Relaxed structures from a DFT study of these cases:
- N on O's site with added H near the interface of amorphous Al2O3 on amorphous InGa3Zn2O8
- N on O's site near the interface of amorphous Al2O3 on amorphous InGa3Zn2O8

They can include metastable forms and reference structures, such as a clean host or a free molecule. Learned potentials proposed many of the starting structures, and made any amorphous part.

A periodic cell (Al52Ga30HIn10NO157Zn20, charge +2), relaxed in r2SCAN:
271
Lattice="11 0 0 0 11 0 0 0 25.3497" pbc="T T T"
Ga 8.405 3.816 0.173
O 7.863 9.357 0.265
O 0.323 9.87 0.289
In 2.556 3.859 0.382
Zn 7.575 0.331 0.714
Zn 3.637 0.654 0.703
O 5.606 7.161 0.741
Ga 5.668 5.237 0.949
Ga 9.61 9.07 0.909
O 8.969 5.373 1.144
Ga 3.489 7.309 1.064
O 5.84 3.206 1.206
In 10.991 6.159 1.216
O 1.555 7.681 1.233
O 3.746 5.354 1.356
O 9.073 2.706 1.52
O 0.441 0.963 1.745
O 3.033 2.304 1.712
Zn 0.025 2.849 1.652
O 3.34 10.075 1.767
Zn 1.486 9.667 1.893
O 9.032 10.511 2.145
O 6.37 0.429 2.246
O 9.892 7.763 2.312
O 0.777 4.473 2.359
Ga 6.097 2.17 2.662
Zn 8.329 6.378 2.7
O 6.023 5.466 2.851
O 3.975 7.759 2.862
Ga 10.35 0.355 3.112
Zn 8.846 3.61 3.137
O 7.303 7.944 3.159
Zn 4.296 4.622 3.254
Ga 5.673 7.229 3.446
Ga 2.838 2.005 3.493
Ga 3.887 9.863 3.491
In 7.332 9.979 3.461
O 0.431 9.814 3.611
O 4.655 2.687 3.854
O 0.984 6.74 3.938
Ga 10.719 8.069 3.939
O 7.329 2.598 3.99
Ga 1.201 4.858 4.111
O 2.897 0.352 4.178
O 10.024 1.831 4.221
O 8.985 5.181 4.153
Zn 2.787 7.204 4.402
O 5.462 9.778 4.371
O 1.743 2.976 4.589
O 3.139 5.243 4.716
O 8.671 10.678 4.955
Ga 8.316 1.507 5.183
O 3.065 8.933 5.15
Zn 1.647 10.301 5.154
O 5.317 7.234 5.294
Ga 5.523 2.637 5.535
O 10.085 8.002 5.634
Zn 10.85 2.791 5.746
O 6.083 4.346 5.901
O 0.515 4.707 5.878
In 8.093 4.742 5.959
Ga 4.809 8.926 6.049
O 6.642 1.282 6.111
Zn 4.735 5.704 6.142
O 8.898 2.77 6.509
In 2.417 3.897 6.566
Zn 10.738 6.35 6.627
O 6.729 9.271 6.624
O 4.037 2.537 6.689
In 9.2 9.564 6.688
O 0.538 10.293 6.694
H 7.55 7.488 6.893
O 4.568 10.573 7.072
O 0.952 2.483 7.434
O 9.039 5.845 7.359
Ga 6.396 10.963 7.431
O 1.348 7.066 7.488
N 7.469 8.324 7.476
O 3.771 5.163 7.722
Zn 1.432 0.612 7.76
Ga 0.865 8.762 7.808
O 4.351 8.087 7.919
O 8.447 0.113 8.046
Ga 4.35 1.868 8.359
In 7.95 2.352 8.46
O 10.168 9.028 8.595
O 6.075 1.32 8.728
O 6.977 4.258 8.7
Zn 2.936 6.827 8.674
Ga 3.89 9.842 8.69
O 3.052 0.74 8.878
O 2.072 9.469 8.936
Ga 5.213 4.67 8.976
Ga 0.268 2.784 9.178
Zn 8.767 5.289 9.195
In 6.144 7.864 9.211
O 9.552 3.354 9.468
O 0.118 0.871 9.575
O 5.576 9.843 9.641
O 4.364 3.188 9.673
Ga 9.47 10.895 9.712
O 1.573 3.944 9.786
O 4.954 6.215 9.932
O 7.902 7.07 10.019
Ga 9.55 7.931 9.976
O 10.357 6.319 10.095
Zn 1.823 0.025 10.334
O 8.198 1.124 10.474
Zn 6.285 0.414 10.601
O 2.393 6.903 10.71
Ga 2.966 3.267 10.859
O 9.606 9.509 11.029
In 0.811 5.42 11.194
O 3.005 9.832 11.288
O 2.321 1.669 11.478
In 9.151 2.625 11.691
Ga 4.209 6.415 11.705
Zn 7.682 6.297 11.862
O 10.963 3.59 12.026
O 3.468 4.637 12.015
Ga 2.193 8.37 11.96
O 5.241 1.118 12.059
O 8.135 4.468 12.108
O 5.913 7.125 12.213
Zn 3.654 0.169 12.534
O 10.239 1.051 12.795
Ga 1.022 1.458 12.826
O 0.56 8.32 12.922
Ga 9.76 9.11 12.879
O 8.391 7.853 12.979
O 3.414 7.502 13.061
O 0.711 5.656 13.278
Ga 6.143 1.896 13.428
Ga 6.619 8.317 13.501
O 1.944 10.982 13.498
O 7.996 2.125 13.594
O 5.961 3.712 13.659
Al 0.159 4.073 13.827
Al 7.809 4.095 13.822
Zn 4.082 4.16 13.763
O 6.512 10.115 13.753
O 1.367 2.769 13.996
Al 0.719 7.084 14.258
O 9.524 4.033 14.547
O 9.705 10.036 14.453
Ga 9.418 0.953 14.587
O 7.48 5.632 14.745
Al 3.729 7.527 14.886
O 4.188 5.724 15.013
O 5.496 1.393 15.129
O 5.766 7.633 15.066
O 3.407 9.337 15.115
Al 2.033 10.477 15.167
O 2.07 6.846 15.312
O 10.328 7.305 15.274
Al 6.461 10.879 15.321
O 3.29 3.45 15.503
Al 5.871 5.806 15.614
Al 8.771 6.515 15.688
O 10.556 1.921 15.843
Al 1.501 2.523 15.793
O 0.82 4.305 15.802
Al 2.518 5.154 15.849
O 8.06 0.399 15.902
O 2.327 0.97 16.035
Al 9.977 9.004 15.961
O 0.706 9.659 16.044
O 8.297 8.235 16.088
Al 4.796 2.732 16.178
Al 9.856 3.591 16.353
O 5.849 4.148 16.469
O 5.775 9.816 16.519
Al 6.637 8.234 16.732
Al 4.111 9.382 16.761
O 8.157 2.891 16.931
O 9.039 5.207 16.889
O 4.087 7.656 16.991
O 6.733 6.395 17.157
Al 7.378 4.44 17.346
Al 8.044 1.235 17.474
O 2.639 5.307 17.593
O 4.378 1.974 17.672
O 2.953 10.221 17.662
O 1.619 2.592 17.752
Al 1.2 9.638 17.782
Al 2.757 1.05 17.918
Al 2.932 6.979 18.145
O 10.272 9.136 18.109
O 10.402 3.492 18.178
O 1.483 7.973 18.245
O 6.617 0.637 18.326
Al 1.292 4.346 18.369
O 9.447 0.838 18.483
Al 0.007 1.829 18.541
O 6.94 8.558 18.459
O 0.984 0.237 18.583
O 0.222 5.741 18.606
Al 7.346 6.855 18.921
Al 9.559 5.07 18.952
Al 10.843 7.45 18.967
O 7.609 4.793 19.067
O 9.091 6.877 19.08
Al 5.221 1.579 19.213
Al 6.478 10.086 19.376
Al 9.551 10.269 19.351
O 3.482 0.958 19.681
O 4.831 9.364 19.66
O 3.561 6.807 19.766
O 6.061 2.926 20.13
O 2.016 4.242 20.066
O 6.066 6.455 20.087
O 8.056 10.084 20.235
O 0.577 1.917 20.253
Al 1.095 0.166 20.48
Al 6.254 4.714 20.512
O 5.808 0.476 20.625
Al 5.011 7.84 20.642
O 2.212 9.752 20.602
O 9.889 4.7 20.675
O 0.278 7.511 20.691
Al 3.889 10.492 20.678
Al 3.053 5.506 20.819
O 10.544 10.34 20.779
Al 1.44 3.031 21.245
O 4.483 4.62 21.398
Al 6.668 1.828 21.471
Al 0.148 5.83 21.535
Al 1.837 8.15 21.532
O 6.35 8.568 21.651
O 1.904 6.253 21.922
O 3.696 8.178 21.9
Al 7.716 9.555 21.897
O 8.353 2.325 21.961
O 7.299 4.874 22.02
Al 8.975 4.182 22.126
O 1.119 0.41 22.288
O 2.806 2.447 22.273
O 0.551 3.993 22.384
O 4.033 10.922 22.495
Al 10.744 10.165 22.592
Al 4.246 3.404 22.66
O 9.213 9.047 22.728
O 9.898 6.016 22.791
O 7.217 0.076 22.874
O 5.728 2.455 22.851
Al 2.601 0.814 23.05
O 0.944 8.824 23.055
Al 8.553 1.335 23.448
Al 6.692 5.767 23.43
O 5.111 6.37 23.483
Al 9.351 7.462 23.55
Al 4.309 7.886 23.496
Al 5.487 10.789 23.54
O 10.057 0.462 23.897
O 9.376 3.721 23.911
Al 0.133 3.965 24.049
O 7.683 7.107 24.067
O 5.455 9.133 24.181
O 4.152 3.512 24.432
O 2.209 0.535 24.716
O 2.995 7.945 24.683
Al 5.793 2.591 24.76
O 6.749 4.568 24.808
Al 1.174 8.359 24.79
O 5.212 0.859 24.929
O 7.607 1.921 24.851
O 1.024 5.151 25.005
O 10.372 7.681 25
O 0.637 2.591 25.064
Al 6.658 8.184 25.074
Al 0.488 0.728 25.214

A periodic cell (Al52Ga30HIn10NO157Zn20, charge +1, net moment 1 μB), relaxed in r2SCAN:
271
Lattice="11 0 0 0 11 0 0 0 25.3497" pbc="T T T"
Ga 8.358 3.858 0.217
O 7.857 9.354 0.229
O 0.279 9.882 0.293
In 2.528 3.885 0.407
Zn 7.534 0.298 0.699
Zn 3.604 0.644 0.669
O 5.61 7.188 0.767
Ga 9.577 9.076 0.922
Ga 5.55 5.231 0.954
Ga 3.424 7.315 1.026
O 5.782 3.173 1.204
O 3.687 5.441 1.182
O 8.92 5.421 1.176
In 10.947 6.163 1.213
O 1.499 7.694 1.227
O 9.009 2.785 1.594
O 2.964 2.268 1.658
Zn 10.955 2.855 1.677
O 3.289 10.084 1.746
O 0.367 0.967 1.769
Zn 1.436 9.687 1.908
O 8.973 10.525 2.144
O 6.266 0.315 2.188
O 0.747 4.476 2.348
O 9.85 7.765 2.317
Ga 6.037 2.065 2.602
O 5.996 5.484 2.81
Zn 8.276 6.385 2.759
O 3.908 7.787 2.817
Ga 10.274 0.367 3.149
Zn 8.71 3.672 3.229
O 7.247 7.963 3.166
Ga 2.783 1.962 3.43
Ga 5.604 7.255 3.359
Ga 3.839 9.838 3.47
In 7.277 9.986 3.486
O 0.358 9.813 3.606
O 4.617 2.471 3.831
Zn 4.71 4.507 3.816
O 7.285 2.461 3.905
Ga 10.661 8.073 3.949
O 0.894 6.701 4.043
O 2.837 0.313 4.148
Ga 1.252 4.777 4.09
O 10.007 1.846 4.284
O 8.742 5.215 4.306
Zn 2.766 7.121 4.352
O 5.404 9.736 4.422
O 1.745 2.918 4.575
O 3.095 5.185 4.683
O 8.649 10.698 4.93
O 2.934 8.896 5.071
Zn 1.572 10.318 5.142
Ga 8.289 1.542 5.183
O 5.146 7.196 5.21
Ga 5.419 2.392 5.539
O 5.827 4.196 5.542
O 9.96 7.997 5.626
Zn 10.734 2.823 5.852
O 0.507 4.637 5.855
Ga 4.591 8.833 6.009
O 6.642 1.147 6.095
In 7.763 4.914 6.125
Zn 4.786 5.748 6.341
Zn 10.889 6.38 6.391
O 8.739 2.907 6.487
In 2.427 3.814 6.546
In 9.19 9.656 6.707
O 0.514 10.268 6.701
O 4.019 2.395 6.75
O 4.547 10.435 7.021
O 7.168 9.205 7.257
O 1.395 7.051 7.432
Ga 6.321 10.813 7.377
O 0.959 2.403 7.452
O 9.254 5.824 7.472
N 6.427 6.009 7.556
H 8.812 6.681 7.561
O 3.639 5.079 7.731
Zn 1.518 0.53 7.806
O 4.231 8.05 7.829
Ga 0.858 8.714 7.791
O 8.955 0.311 8.11
O 10.11 8.741 8.447
Ga 4.47 1.913 8.461
In 8.063 2.245 8.484
O 6.166 1.182 8.691
Zn 2.919 6.709 8.705
Ga 3.882 9.788 8.725
In 6.226 7.833 8.79
O 3.189 0.734 8.932
Ga 5.416 4.851 8.895
O 2.017 9.587 8.867
O 7.167 4.091 8.993
Ga 0.4 2.745 9.226
Zn 8.819 5.139 9.406
O 9.678 3.265 9.519
O 5.538 9.706 9.645
O 4.55 3.305 9.655
O 0.278 0.906 9.772
O 1.662 3.953 9.81
Ga 9.609 10.999 9.843
O 4.885 6.306 9.948
O 7.873 7.22 9.939
Ga 9.571 7.919 9.994
O 10.197 6.243 10.344
Zn 1.944 0.079 10.402
Zn 6.321 0.258 10.575
O 8.219 1.066 10.572
O 2.197 6.94 10.631
Ga 3.127 3.341 10.824
O 9.822 9.511 10.993
In 0.841 5.394 11.218
O 3.054 9.806 11.279
O 2.489 1.758 11.521
In 9.198 2.616 11.706
Ga 4.413 6.401 11.742
Zn 7.816 6.339 11.775
Ga 2.223 8.325 11.903
O 5.331 1.055 12.04
O 3.534 4.691 12.031
O 0.038 3.547 12.065
O 8.224 4.489 12.104
O 6.066 6.971 12.373
Zn 3.712 0.164 12.528
O 10.309 1.048 12.805
Ga 1.087 1.546 12.778
O 8.506 7.889 12.93
Ga 9.877 9.145 12.867
O 3.503 7.498 12.986
O 0.647 8.351 12.977
O 0.708 5.666 13.303
Ga 6.204 1.89 13.391
O 1.989 0.038 13.467
Ga 6.742 8.285 13.527
O 8.052 2.135 13.603
O 6.011 3.707 13.632
Al 7.851 4.119 13.808
Zn 4.13 4.154 13.761
O 6.58 10.08 13.758
Al 0.194 4.082 13.861
O 1.4 2.786 14.032
Al 0.745 7.094 14.278
O 9.739 10.043 14.457
Ga 9.469 0.958 14.586
O 9.556 4.038 14.57
O 7.526 5.642 14.757
Al 3.779 7.531 14.824
O 4.232 5.73 15
O 5.54 1.392 15.1
O 5.799 7.642 15.078
O 3.429 9.335 15.084
Al 2.055 10.491 15.122
O 2.129 6.852 15.285
O 10.366 7.308 15.317
Al 6.501 10.874 15.305
O 3.336 3.458 15.505
Al 5.91 5.815 15.606
Al 8.805 6.518 15.715
Al 1.536 2.529 15.809
O 0.863 4.319 15.831
Al 2.568 5.163 15.848
O 8.093 0.403 15.901
O 10.585 1.926 15.869
O 2.356 0.968 16.028
Al 10.001 9.016 15.97
O 0.741 9.669 16.025
O 8.31 8.24 16.079
Al 4.839 2.724 16.159
Al 9.869 3.587 16.367
O 5.88 4.149 16.453
O 5.794 9.83 16.509
Al 6.644 8.239 16.73
Al 4.129 9.385 16.732
O 8.174 2.894 16.948
O 9.059 5.205 16.912
O 4.124 7.669 17.007
O 6.756 6.395 17.16
Al 7.391 4.444 17.353
Al 8.06 1.233 17.472
O 2.666 5.321 17.596
O 4.411 1.973 17.655
O 2.985 10.221 17.653
O 1.65 2.594 17.751
Al 1.234 9.648 17.758
Al 2.787 1.05 17.906
Al 2.957 6.994 18.143
O 10.28 9.143 18.077
O 10.428 3.495 18.179
O 1.498 7.982 18.23
O 6.634 0.639 18.327
Al 1.3 4.356 18.349
O 9.463 0.836 18.475
Al 0.026 1.825 18.52
O 6.945 8.563 18.457
O 1.004 0.237 18.567
O 0.229 5.753 18.587
Al 9.568 5.082 18.944
Al 7.35 6.859 18.924
Al 10.856 7.459 18.948
O 7.612 4.805 19.074
O 9.098 6.891 19.071
Al 5.238 1.584 19.207
Al 9.551 10.263 19.334
Al 6.479 10.087 19.376
O 3.501 0.967 19.663
O 4.831 9.37 19.662
O 3.555 6.814 19.775
O 6.065 2.936 20.128
O 1.99 4.254 20.068
O 6.061 6.463 20.085
O 0.574 1.915 20.235
O 8.059 10.089 20.227
Al 1.087 0.166 20.467
Al 6.248 4.723 20.52
O 5.815 0.485 20.622
Al 5.004 7.847 20.646
O 2.212 9.761 20.593
O 9.883 4.716 20.667
O 0.285 7.519 20.673
Al 3.887 10.504 20.669
Al 3.038 5.51 20.823
O 10.544 10.329 20.759
Al 1.403 3.04 21.243
O 4.468 4.622 21.396
Al 6.667 1.84 21.478
Al 0.133 5.846 21.528
Al 1.828 8.162 21.533
O 6.344 8.583 21.64
O 1.887 6.253 21.928
O 3.684 8.185 21.899
Al 7.706 9.572 21.891
O 8.348 2.345 21.977
O 7.282 4.886 22.031
Al 8.973 4.22 22.142
O 1.097 0.417 22.268
O 2.779 2.452 22.255
O 0.495 3.975 22.393
O 4.013 10.935 22.483
Al 10.725 10.178 22.582
Al 4.222 3.4 22.657
O 9.197 9.056 22.716
O 5.715 2.466 22.845
O 9.867 6.037 22.764
O 7.201 0.09 22.865
Al 2.573 0.821 23.042
O 0.917 8.835 23.045
Al 6.658 5.76 23.45
Al 8.531 1.348 23.462
O 5.083 6.383 23.487
Al 9.32 7.472 23.545
Al 4.28 7.899 23.503
Al 5.469 10.791 23.526
O 10.036 0.468 23.884
O 9.328 3.769 23.945
Al 0.093 3.951 24.068
O 7.658 7.103 24.058
O 5.442 9.137 24.169
O 4.109 3.486 24.421
O 2.159 0.531 24.698
O 2.951 7.997 24.666
Al 5.76 2.595 24.763
O 6.694 4.567 24.831
Al 1.13 8.381 24.789
O 5.184 0.858 24.907
O 7.589 1.914 24.872
O 0.972 5.15 25.003
O 10.341 7.691 24.99
O 0.572 2.582 25.084
Al 6.639 8.181 25.075
Al 0.449 0.737 25.23

A periodic cell (Al52Ga30HIn10NO157Zn20), relaxed in r2SCAN:
271
Lattice="11 0 0 0 11 0 0 0 25.3497" pbc="T T T"
Ga 8.374 3.87 0.195
O 7.867 9.367 0.228
O 0.273 9.887 0.269
In 2.531 3.911 0.424
Zn 7.568 0.328 0.723
Zn 3.599 0.672 0.677
O 5.67 7.19 0.784
Ga 9.584 9.074 0.923
Ga 5.564 5.237 0.971
Ga 3.402 7.335 1.018
O 8.936 5.429 1.138
O 3.703 5.475 1.148
O 5.795 3.19 1.207
In 10.962 6.174 1.225
O 1.492 7.713 1.186
O 9.048 2.764 1.527
O 0.384 0.956 1.739
O 2.995 2.292 1.668
Zn 10.991 2.844 1.656
O 3.275 10.104 1.727
Zn 1.427 9.694 1.897
O 8.977 10.537 2.137
O 6.276 0.345 2.196
O 0.802 4.461 2.29
O 9.855 7.775 2.324
Ga 6.036 2.096 2.625
Zn 8.277 6.384 2.73
O 6.016 5.508 2.821
O 3.901 7.824 2.777
Ga 10.296 0.366 3.129
Zn 8.791 3.609 3.191
O 7.264 7.957 3.235
Ga 5.591 7.29 3.326
Ga 2.825 2.01 3.45
Ga 3.82 9.847 3.451
In 7.279 9.993 3.483
O 0.362 9.815 3.599
O 4.652 2.541 3.876
O 7.329 2.472 3.882
O 0.983 6.726 3.873
Zn 4.795 4.593 3.951
Ga 1.271 4.812 4.039
Ga 10.704 8.041 3.968
O 2.858 0.344 4.13
O 10.021 1.848 4.238
O 8.878 5.191 4.193
Zn 2.83 7.109 4.415
O 5.394 9.734 4.399
O 1.723 2.918 4.557
O 3.095 5.149 4.672
O 8.656 10.675 4.933
O 4.961 7.19 5.136
O 2.899 8.938 5.058
Zn 1.567 10.377 5.124
Ga 8.308 1.514 5.159
Ga 5.463 2.476 5.585
O 5.972 4.249 5.62
O 10.018 7.98 5.653
Zn 10.758 2.898 5.82
O 0.564 4.706 5.787
Ga 4.56 8.866 5.978
O 6.629 1.159 6.051
In 8.02 4.901 6.067
O 8.784 2.804 6.455
In 2.475 3.926 6.486
Zn 5.162 5.884 6.525
Zn 10.787 6.323 6.604
H 7.169 7.265 6.686
In 9.171 9.637 6.727
O 0.516 10.295 6.698
O 4.025 2.474 6.757
O 4.528 10.462 7.007
O 7.126 9.269 7.242
N 6.888 6.46 7.251
O 0.961 2.509 7.44
O 1.429 7.049 7.383
Ga 6.307 10.876 7.355
O 9.496 5.296 7.52
O 3.792 5.135 7.742
Ga 0.869 8.715 7.737
Zn 1.383 0.617 7.803
O 4.227 8.069 7.815
O 8.863 0.311 8.128
Ga 4.377 1.862 8.445
O 10.131 8.703 8.415
In 8.006 2.337 8.457
O 6.11 1.223 8.677
Zn 2.891 6.76 8.701
Ga 3.821 9.814 8.69
O 6.883 4.138 8.777
Zn 8.165 5.709 8.787
In 6.162 7.925 8.812
O 3.081 0.694 8.879
O 2 9.475 8.92
Ga 5.159 4.69 9.051
Ga 0.282 2.826 9.167
O 9.565 3.166 9.59
O 0.244 0.918 9.681
O 4.364 3.17 9.741
O 5.443 9.75 9.671
O 1.557 4.002 9.828
Ga 9.536 0.089 9.86
O 4.92 6.291 9.946
O 7.823 7.338 9.921
Ga 9.562 8.003 9.991
Zn 1.845 0.016 10.373
Zn 6.271 0.286 10.581
O 8.119 1.064 10.626
O 2.124 6.913 10.594
O 10.014 6.457 10.776
Ga 2.947 3.333 10.896
O 9.802 9.591 10.993
In 0.696 5.439 11.208
O 2.982 9.809 11.308
O 2.385 1.712 11.522
In 9.149 2.655 11.686
Zn 8.086 6.319 11.772
Ga 4.533 6.357 11.783
Ga 2.228 8.269 11.873
O 3.584 4.671 12.024
O 5.281 1.047 12.078
O 10.992 3.578 12.083
O 8.141 4.439 12.163
O 6.186 6.912 12.359
Zn 3.653 0.161 12.527
O 10.259 1.058 12.796
Ga 1.035 1.509 12.81
O 3.557 7.478 12.95
Ga 9.905 9.158 12.852
O 8.55 7.898 12.984
O 0.671 8.35 12.99
O 0.749 5.653 13.328
Ga 6.185 1.859 13.42
O 1.95 0.028 13.503
Ga 6.777 8.251 13.523
O 8.027 2.115 13.66
O 5.98 3.666 13.718
Zn 4.104 4.127 13.768
O 6.587 10.047 13.772
Al 0.179 4.082 13.853
Al 7.822 4.085 13.856
O 1.381 2.78 14.034
Al 0.749 7.091 14.282
O 9.754 10.046 14.457
Ga 9.442 0.954 14.585
O 9.553 4.045 14.594
O 7.517 5.613 14.802
Al 3.792 7.52 14.798
O 4.228 5.715 15.001
O 5.529 1.355 15.132
O 5.799 7.621 15.075
O 3.43 9.318 15.086
Al 2.05 10.472 15.144
O 2.142 6.857 15.282
O 10.376 7.291 15.334
Al 6.502 10.845 15.314
O 3.326 3.443 15.512
Al 5.898 5.799 15.626
Al 8.814 6.499 15.721
Al 1.529 2.521 15.811
Al 2.565 5.16 15.847
O 8.092 0.371 15.921
O 10.576 1.917 15.874
O 0.866 4.309 15.862
O 2.346 0.958 16.039
Al 9.997 9.005 15.957
O 0.736 9.65 16.042
O 8.312 8.22 16.088
Al 4.837 2.71 16.163
Al 9.869 3.579 16.375
O 5.861 4.141 16.492
O 5.794 9.807 16.523
Al 6.643 8.22 16.738
Al 4.128 9.365 16.735
O 8.167 2.885 16.95
O 9.059 5.198 16.935
O 4.14 7.655 17.024
O 6.747 6.385 17.181
Al 7.386 4.437 17.364
Al 8.057 1.223 17.476
O 2.67 5.316 17.596
O 2.979 10.207 17.648
O 4.401 1.963 17.661
O 1.646 2.583 17.759
Al 1.228 9.632 17.771
Al 2.78 1.038 17.907
Al 2.962 6.985 18.146
O 10.284 9.131 18.099
O 10.424 3.484 18.187
O 1.501 7.968 18.237
O 6.63 0.633 18.332
Al 1.298 4.35 18.335
O 9.462 0.831 18.48
Al 0.026 1.818 18.524
O 6.954 8.555 18.465
O 1.003 0.228 18.571
O 0.227 5.744 18.587
Al 9.568 5.072 18.947
Al 7.351 6.851 18.934
Al 10.854 7.449 18.954
O 7.611 4.791 19.086
O 9.098 6.88 19.086
Al 5.23 1.574 19.208
Al 9.553 10.259 19.34
Al 6.479 10.078 19.378
O 3.491 0.953 19.667
O 4.829 9.362 19.654
O 3.56 6.807 19.777
O 6.056 2.924 20.13
O 1.996 4.251 20.059
O 6.061 6.453 20.09
O 0.577 1.91 20.239
O 8.059 10.095 20.23
Al 1.095 0.162 20.467
Al 6.244 4.712 20.522
O 5.804 0.474 20.621
Al 5.006 7.841 20.64
O 2.213 9.751 20.589
O 9.886 4.703 20.669
O 0.286 7.507 20.677
Al 3.89 10.491 20.673
Al 3.041 5.504 20.821
O 10.547 10.33 20.761
Al 1.416 3.037 21.236
O 4.469 4.618 21.399
Al 6.659 1.825 21.48
Al 0.142 5.832 21.534
Al 1.831 8.156 21.531
O 6.349 8.583 21.625
O 1.897 6.255 21.927
O 3.691 8.191 21.893
Al 7.705 9.574 21.892
O 8.341 2.343 21.961
O 7.279 4.885 22.03
Al 8.964 4.213 22.133
O 2.788 2.446 22.247
O 1.109 0.411 22.266
O 0.526 3.99 22.384
O 4.019 10.929 22.485
Al 10.726 10.18 22.581
Al 4.223 3.4 22.664
O 9.198 9.058 22.711
O 5.713 2.464 22.845
O 9.87 6.033 22.761
O 7.198 0.098 22.855
Al 2.582 0.821 23.042
O 0.916 8.833 23.034
Al 6.66 5.764 23.45
Al 8.535 1.361 23.455
O 5.087 6.391 23.483
Al 9.327 7.472 23.54
Al 4.292 7.91 23.497
Al 5.472 10.8 23.538
O 10.038 0.477 23.865
O 9.342 3.747 23.917
O 7.662 7.111 24.04
Al 0.108 3.958 24.057
O 5.46 9.14 24.164
O 4.108 3.49 24.424
O 2.167 0.527 24.692
O 2.962 8.017 24.651
Al 5.763 2.603 24.769
O 6.702 4.568 24.821
Al 1.129 8.387 24.778
O 5.178 0.869 24.908
O 7.584 1.915 24.858
O 0.974 5.165 24.987
O 10.339 7.694 24.983
O 0.595 2.583 25.056
Al 6.66 8.188 25.073
Al 0.457 0.738 25.213
